Computed values

initially bare Cu(111), then modified (added O: 6.1 per nm²), recoil ejection of Cu from the surface, kick along the outward normal to the Cu atom, which has 9 Cu-Cu and 1 Cu-O bonds to the surface and lies 1.13 Å below the highest atom, 0.66 nm² cell at 0 K, one trajectory after a recoil of 7.139 eV | r2SCAN molecular dynamics | magnetic moment within the Cu's atomic spheres (at 98.34 fs): 0.00 μB | magnetic moment within the Cu's atomic spheres (at 122.34 fs): 0.00 μB | magnetic moment within the Cu's atomic spheres (at 158.34 fs): 0.35 μB